## Ba3Fe2WO9 (P63mc), 300 K
r2SCAN+U results
phonon frequency at 50% of cumulative κ_lat (grain size 100 nm): 62 cm⁻¹
phonon frequency at 90% of cumulative κ_lat (grain size 100 nm): 195 cm⁻¹

## Sr6N2Te3 (I4/mmm), 600 K
r2SCAN+rVV10 results
phonon frequency at 50% of cumulative κ_lat (grain size 100 nm): 64 cm⁻¹
phonon frequency at 90% of cumulative κ_lat (grain size 100 nm): 324 cm⁻¹

## IrSbSe4 (C2/m), 300 K
r2SCAN+rVV10 results
phonon frequency at 50% of cumulative κ_lat (grain size 100 nm): 70 cm⁻¹
phonon frequency at 90% of cumulative κ_lat (grain size 100 nm): 127 cm⁻¹

## SrAl2GeO6 (C2/c), at 300 K
r2SCAN meta-GGA results
phonon frequency at 50% of cumulative κ_lat (grain size 100 nm): 89 cm⁻¹
phonon frequency at 90% of cumulative κ_lat (grain size 100 nm): 375 cm⁻¹

## ScSe2 (C2/m), 600 K
r2SCAN meta-GGA results
phonon frequency at 50% of cumulative κ_lat (grain size 100 nm): 65 cm⁻¹
phonon frequency at 90% of cumulative κ_lat (grain size 100 nm): 138 cm⁻¹

## Cu3Mg2SbO6 (R-3c), 600 K
r2SCAN meta-GGA results
phonon frequency at 50% of cumulative κ_lat (grain size 100 nm): 115 cm⁻¹
phonon frequency at 90% of cumulative κ_lat (grain size 100 nm): 299 cm⁻¹

## BaAu2SnSeS3 (P1), 300 K
r2SCAN+rVV10 results
phonon frequency at 50% of cumulative κ_lat (grain size 100 nm): 30 cm⁻¹
phonon frequency at 90% of cumulative κ_lat (grain size 100 nm): 75 cm⁻¹

## Ba2Sn (Pnma), 300 K
r2SCAN meta-GGA results
phonon frequency at 50% of cumulative κ_lat (grain size 100 nm): 31 cm⁻¹
phonon frequency at 90% of cumulative κ_lat (grain size 100 nm): 81 cm⁻¹

## MnP2S6 (C2), at 600 K
r2SCAN+rVV10 results
phonon frequency at 50% of cumulative κ_lat (grain size 100 nm): 67 cm⁻¹
phonon frequency at 90% of cumulative κ_lat (grain size 100 nm): 133 cm⁻¹

## TmP5 (P21/m), at 600 K
r2SCAN meta-GGA results
phonon frequency at 50% of cumulative κ_lat (grain size 100 nm): 67 cm⁻¹
phonon frequency at 90% of cumulative κ_lat (grain size 100 nm): 168 cm⁻¹

## Nb2PdSe2S4 (C2/m), 300 K
r2SCAN+rVV10 results
phonon frequency at 50% of cumulative κ_lat (grain size 100 nm): 75 cm⁻¹
phonon frequency at 90% of cumulative κ_lat (grain size 100 nm): 172 cm⁻¹

## ordered ZnSn0.5Si0.5As2 (I-4), 300 K
r2SCAN meta-GGA results
phonon frequency at 50% of cumulative κ_lat (grain size 100 nm): 62 cm⁻¹
phonon frequency at 90% of cumulative κ_lat (grain size 100 nm): 139 cm⁻¹

## NiP2O7 (P21), 600 K
r2SCAN+U results
phonon frequency at 50% of cumulative κ_lat (grain size 100 nm): 98 cm⁻¹
phonon frequency at 90% of cumulative κ_lat (grain size 100 nm): 361 cm⁻¹

## Ca2ScTaO6 (P21/c), at 300 K
r2SCAN meta-GGA results
phonon frequency at 50% of cumulative κ_lat (grain size 100 nm): 86 cm⁻¹
phonon frequency at 90% of cumulative κ_lat (grain size 100 nm): 284 cm⁻¹

## MnCrTi(PO4)3 (R3c), 600 K
r2SCAN+U results
phonon frequency at 50% of cumulative κ_lat (grain size 100 nm): 71 cm⁻¹
phonon frequency at 90% of cumulative κ_lat (grain size 100 nm): 286 cm⁻¹

## ZnBeS2 (Pna21), 600 K
r2SCAN meta-GGA results
phonon frequency at 50% of cumulative κ_lat (grain size 100 nm): 70 cm⁻¹
phonon frequency at 90% of cumulative κ_lat (grain size 100 nm): 141 cm⁻¹

## Pd25Ge9 (P-3), at 300 K
r2SCAN meta-GGA results
phonon frequency at 50% of cumulative κ_lat (grain size 100 nm): 36 cm⁻¹
phonon frequency at 90% of cumulative κ_lat (grain size 100 nm): 130 cm⁻¹

## ordered HgSn0.5Si0.5P2 (I-4), 300 K
r2SCAN meta-GGA results
phonon frequency at 50% of cumulative κ_lat (grain size 100 nm): 42 cm⁻¹
phonon frequency at 90% of cumulative κ_lat (grain size 100 nm): 184 cm⁻¹

## Cs2B12Cl12 (R-3), at 300 K
r2SCAN meta-GGA results
phonon frequency at 50% of cumulative κ_lat (grain size 100 nm): 19 cm⁻¹
phonon frequency at 90% of cumulative κ_lat (grain size 100 nm): 41 cm⁻¹

## TmBi2O4I (P4/mmm), 600 K
r2SCAN meta-GGA results
phonon frequency at 50% of cumulative κ_lat (grain size 100 nm): 70 cm⁻¹
phonon frequency at 90% of cumulative κ_lat (grain size 100 nm): 323 cm⁻¹

## NaHoS2 (R-3m), at 600 K
r2SCAN meta-GGA results
phonon frequency at 50% of cumulative κ_lat (grain size 100 nm): 75 cm⁻¹
phonon frequency at 90% of cumulative κ_lat (grain size 100 nm): 144 cm⁻¹

## ScSbTe3 (Pnma), 600 K
r2SCAN+rVV10 results
phonon frequency at 50% of cumulative κ_lat (grain size 100 nm): 38 cm⁻¹
phonon frequency at 90% of cumulative κ_lat (grain size 100 nm): 89 cm⁻¹

## CsAc3F10 (Fm-3m), at 300 K
r2SCAN meta-GGA results
phonon frequency at 50% of cumulative κ_lat (grain size 100 nm): 34 cm⁻¹
phonon frequency at 90% of cumulative κ_lat (grain size 100 nm): 146 cm⁻¹

## TiVO4 (Pmn21), 600 K
r2SCAN+U results
phonon frequency at 50% of cumulative κ_lat (grain size 100 nm): 117 cm⁻¹
phonon frequency at 90% of cumulative κ_lat (grain size 100 nm): 329 cm⁻¹

## CrSbSe (P213), 600 K
r2SCAN meta-GGA results
phonon frequency at 50% of cumulative κ_lat (grain size 100 nm): 62 cm⁻¹
phonon frequency at 90% of cumulative κ_lat (grain size 100 nm): 95 cm⁻¹

## BeCN2 (I-42d), at 300 K
r2SCAN meta-GGA results
phonon frequency at 50% of cumulative κ_lat (grain size 100 nm): 163 cm⁻¹
phonon frequency at 90% of cumulative κ_lat (grain size 100 nm): 328 cm⁻¹

## Ca3SiO5 (P63mc), 300 K
r2SCAN meta-GGA results
phonon frequency at 50% of cumulative κ_lat (grain size 100 nm): 93 cm⁻¹
phonon frequency at 90% of cumulative κ_lat (grain size 100 nm): 263 cm⁻¹

## calcite-type InBO3, 300 K
r2SCAN meta-GGA results
phonon frequency at 50% of cumulative κ_lat (grain size 100 nm): 111 cm⁻¹
phonon frequency at 90% of cumulative κ_lat (grain size 100 nm): 208 cm⁻¹

## KAl(CO3)2 (R-3), 300 K
r2SCAN meta-GGA results
phonon frequency at 50% of cumulative κ_lat (grain size 100 nm): 101 cm⁻¹
phonon frequency at 90% of cumulative κ_lat (grain size 100 nm): 311 cm⁻¹

## Ba2WN3 (P-1), 600 K
r2SCAN meta-GGA results
phonon frequency at 50% of cumulative κ_lat (grain size 100 nm): 49 cm⁻¹
phonon frequency at 90% of cumulative κ_lat (grain size 100 nm): 145 cm⁻¹

## Pb2As3O6Br (P21/m), 300 K
r2SCAN meta-GGA results
phonon frequency at 50% of cumulative κ_lat (grain size 100 nm): 69 cm⁻¹
phonon frequency at 90% of cumulative κ_lat (grain size 100 nm): 486 cm⁻¹

## Bi6TeO12 (R-3), 300 K
r2SCAN+rVV10 results
phonon frequency at 50% of cumulative κ_lat (grain size 100 nm): 42 cm⁻¹
phonon frequency at 90% of cumulative κ_lat (grain size 100 nm): 158 cm⁻¹